Relaxed structures from a DFT study of the ligand transfer F* + SiHCl(CH3)2 → Cl* + SiHF(CH3)2, which hands Cl to a top Ga atom (originally bonded to 3 F and 2 O) on fluorinated β-Ga2O3(010), with 11.6 F per nm²

They can include metastable forms and reference structures, such as a clean host or a free molecule. Learned potentials proposed many of the starting structures, and made any amorphous part.

A slab (C2ClF32Ga48H7O56Si), relaxed in r2SCAN+rVV10 with the first 48 atoms held:
147
Lattice="11.595 0 0 -2.9132 11.8541 0 0 0 27.5" pbc="T T F"
F 0.421 1.846 6.002
F 6.207 1.847 6.006
F 2.45 10.017 6.001
F 8.243 10.016 6
F 1.438 5.93 6.186
F 7.235 5.929 6.186
F 4.337 5.929 6.371
F 10.134 5.93 6.371
Ga 0.072 5.023 7.224
Ga 5.868 5.022 7.224
Ga 2.802 6.839 7.224
Ga 8.6 6.838 7.224
F 1.545 0.019 7.572
F 7.342 0.02 7.572
Ga 1.18 1.976 7.566
Ga 6.975 1.976 7.567
O 1.456 3.825 7.609
F 4.438 3.794 7.647
O 7.253 3.825 7.608
F 10.237 3.793 7.646
O 1.418 8.035 7.608
O 7.216 8.034 7.609
F -1.565 8.067 7.646
F 4.232 8.066 7.645
Ga 1.692 9.885 7.566
Ga 7.489 9.884 7.566
F 1.327 11.842 7.574
F 7.126 11.844 7.573
O 0.003 5.939 8.832
O 2.871 5.923 8.832
O 5.801 5.938 8.832
O 8.669 5.922 8.832
O 2.711 2.022 8.922
O 8.508 2.022 8.923
Ga 2.882 4.02 8.894
Ga 8.68 4.019 8.893
Ga -0.009 7.841 8.893
Ga 5.79 7.84 8.894
O 0.161 9.838 8.921
O 5.959 9.839 8.92
Ga 4.268 1.071 9.055
Ga 10.066 1.071 9.054
O 0.104 1.823 9.086
O 5.9 1.823 9.087
O 2.77 10.037 9.085
O 8.567 10.038 9.085
Ga -1.396 10.79 9.053
Ga 4.402 10.79 9.053
Ga 5.765 4.845 10.318
Ga -0.038 4.851 10.324
Ga 2.907 7.014 10.317
Ga 8.704 7.01 10.321
O 4.157 3.97 10.379
O 9.954 3.967 10.375
O -1.286 7.89 10.372
O 4.513 7.892 10.372
O 7.334 3.841 10.471
O 1.538 3.855 10.471
O 1.336 8.016 10.469
O 7.131 8.011 10.469
O 4.26 0.062 10.587
O 10.064 0.059 10.584
Ga 7.141 1.846 10.566
Ga 1.343 1.862 10.557
Ga 1.537 10.006 10.563
Ga 7.326 10.003 10.561
O -1.394 11.803 10.585
O 4.404 11.787 10.605
Ga 2.984 4.085 11.895
Ga 8.779 4.066 11.893
O 0.067 5.877 11.864
O 5.856 5.866 11.859
O 2.808 5.996 11.861
O 8.606 5.981 11.856
Ga -0.114 7.79 11.889
Ga 5.685 7.783 11.886
O 2.789 2.095 11.979
O 8.587 2.073 11.987
O 0.08 9.779 11.979
O 5.878 9.777 11.991
Ga 4.358 1.085 12.128
Ga 10.164 1.082 12.123
O 5.976 1.941 12.089
O 0.168 1.974 12.073
O 2.703 9.904 12.084
O 8.499 9.894 12.076
Ga -1.493 10.778 12.124
Ga 4.308 10.787 12.176
O 4.207 4.13 13.391
O 10.025 4.122 13.369
Ga 5.858 4.839 13.382
Ga 0.058 4.876 13.403
Ga 2.812 7.021 13.383
Ga 8.616 6.987 13.389
O -1.353 7.746 13.364
O 4.453 7.75 13.369
Ga 1.443 1.919 13.546
O 1.612 3.923 13.542
O 7.42 3.904 13.517
O 7.062 7.939 13.515
O 1.25 7.959 13.528
O 1.448 0.017 13.61
O 4.301 0.003 13.615
Ga 7.244 1.885 13.581
Ga 7.22 9.947 13.558
Ga 1.421 9.959 13.557
O 7.217 11.85 13.612
O 4.341 11.834 13.707
O 2.864 2.114 14.825
O 8.677 2.118 14.839
F -0.105 2.151 14.808
F 5.682 2.169 14.779
F 2.962 9.729 14.799
F 8.777 9.718 14.804
O -0.011 9.76 14.842
Ga 3.124 3.966 14.908
Ga 8.939 3.961 14.879
F 5.92 5.923 14.858
F 8.587 5.919 14.88
F 0.085 5.956 14.891
F 2.771 5.95 14.871
Ga -0.281 7.911 14.882
Ga 5.563 7.885 14.864
O 5.825 9.727 14.861
Ga 4.237 0.926 15.224
Ga 10.066 0.921 15.212
Ga -1.4 10.958 15.217
Ga 4.426 10.895 15.345
F 0.003 0.008 16.077
F 5.664 0.063 16.099
F 2.842 0.012 16.268
F 8.768 0.032 16.268
F 4.845 7.623 16.445
F -1.071 7.781 16.439
F 9.664 4.103 16.463
H 2.377 7.663 16.815
H 1.358 9.142 16.805
Cl 3.862 4.119 16.914
F 4.233 10.126 17.172
C 1.935 8.454 17.425
H 1.243 7.996 18.137
Si 3.246 9.388 18.318
H 4.766 7.549 18.861
H 2.688 10.567 19.018
C 4.37 8.411 19.397
H 5.203 9.021 19.751
H 3.819 8.059 20.273

A slab (C2ClF32Ga48H7O56Si), relaxed in r2SCAN+rVV10 with the first 48 atoms held:
147
Lattice="11.595 0 0 -2.9132 11.8541 0 0 0 27.5" pbc="T T F"
F 0.421 1.846 6.002
F 6.207 1.847 6.006
F 2.45 10.017 6.001
F 8.243 10.016 6
F 1.438 5.93 6.186
F 7.235 5.929 6.186
F 4.337 5.929 6.371
F 10.134 5.93 6.371
Ga 0.072 5.023 7.224
Ga 5.868 5.022 7.224
Ga 2.802 6.839 7.224
Ga 8.6 6.838 7.224
F 1.545 0.019 7.572
F 7.342 0.02 7.572
Ga 1.18 1.976 7.566
Ga 6.975 1.976 7.567
O 1.456 3.825 7.609
F 4.438 3.794 7.647
O 7.253 3.825 7.608
F 10.237 3.793 7.646
O 1.418 8.035 7.608
O 7.216 8.034 7.609
F -1.565 8.067 7.646
F 4.232 8.066 7.645
Ga 1.692 9.885 7.566
Ga 7.489 9.884 7.566
F 1.327 11.842 7.574
F 7.126 11.844 7.573
O 0.003 5.939 8.832
O 2.871 5.923 8.832
O 5.801 5.938 8.832
O 8.669 5.922 8.832
O 2.711 2.022 8.922
O 8.508 2.022 8.923
Ga 2.882 4.02 8.894
Ga 8.68 4.019 8.893
Ga -0.009 7.841 8.893
Ga 5.79 7.84 8.894
O 0.161 9.838 8.921
O 5.959 9.839 8.92
Ga 4.268 1.071 9.055
Ga 10.066 1.071 9.054
O 0.104 1.823 9.086
O 5.9 1.823 9.087
O 2.77 10.037 9.085
O 8.567 10.038 9.085
Ga -1.396 10.79 9.053
Ga 4.402 10.79 9.053
Ga 5.765 4.845 10.317
Ga -0.037 4.851 10.324
Ga 2.906 7.014 10.319
Ga 8.705 7.01 10.321
O 4.157 3.97 10.378
O 9.955 3.967 10.375
O -1.285 7.891 10.373
O 4.512 7.892 10.372
O 7.335 3.841 10.47
O 1.538 3.854 10.47
O 1.336 8.016 10.47
O 7.132 8.012 10.469
O 4.261 0.062 10.587
O 10.065 0.059 10.585
Ga 7.142 1.846 10.564
Ga 1.344 1.861 10.557
Ga 1.538 10.006 10.564
Ga 7.328 10.002 10.562
O -1.394 11.802 10.586
O 4.405 11.787 10.604
Ga 2.983 4.084 11.896
Ga 8.781 4.066 11.893
O 0.065 5.877 11.863
O 5.858 5.867 11.857
O 2.809 5.997 11.862
O 8.607 5.982 11.857
Ga -0.113 7.791 11.891
Ga 5.684 7.783 11.886
O 2.79 2.093 11.977
O 8.589 2.072 11.985
O 0.081 9.778 11.98
O 5.879 9.776 11.99
Ga 4.36 1.085 12.128
Ga 10.166 1.082 12.122
O 5.977 1.943 12.086
O 0.17 1.973 12.074
O 2.704 9.903 12.086
O 8.5 9.895 12.079
Ga -1.491 10.779 12.126
Ga 4.309 10.786 12.173
O 4.209 4.129 13.386
O 10.025 4.119 13.37
Ga 5.86 4.837 13.378
Ga 0.06 4.872 13.399
Ga 2.813 7.015 13.389
Ga 8.617 6.988 13.389
O -1.352 7.749 13.369
O 4.453 7.749 13.373
Ga 1.447 1.919 13.546
O 1.615 3.922 13.538
O 7.423 3.904 13.515
O 7.065 7.942 13.518
O 1.251 7.955 13.528
O 1.449 0.017 13.612
O 4.306 0.004 13.616
Ga 7.246 1.885 13.578
Ga 7.221 9.95 13.558
Ga 1.425 9.959 13.563
O 7.22 11.852 13.613
O 4.344 11.834 13.701
O 2.869 2.116 14.822
O 8.677 2.117 14.839
F -0.101 2.152 14.812
F 5.684 2.178 14.771
F 2.953 9.722 14.807
F 8.778 9.719 14.815
O -0.008 9.759 14.841
Ga 3.134 3.967 14.909
Ga 8.937 3.962 14.879
F 0.081 5.95 14.885
F 2.776 5.945 14.875
F 5.922 5.92 14.851
F 8.591 5.924 14.883
Ga -0.273 7.912 14.883
Ga 5.569 7.886 14.861
O 5.82 9.734 14.858
Ga 4.246 0.929 15.223
Ga 10.069 0.927 15.21
Ga -1.388 10.959 15.22
Ga 4.408 10.897 15.341
F 0.006 0.006 16.082
F 5.699 0.078 16.084
F 2.854 0.021 16.265
F 8.779 0.033 16.275
F 9.643 4.102 16.471
F 4.924 7.621 16.472
F -0.978 7.778 16.477
Cl 3.902 4.103 16.905
F 4.213 10.1 17.15
H 7.192 9.935 17.327
H 6.939 8.262 17.867
C 6.821 9.31 18.141
Si 5.069 9.718 18.552
H 4.116 7.478 18.767
H 7.447 9.509 19.016
H 4.981 11.006 19.277
C 4.084 8.392 19.361
H 3.043 8.694 19.486
H 4.492 8.179 20.352
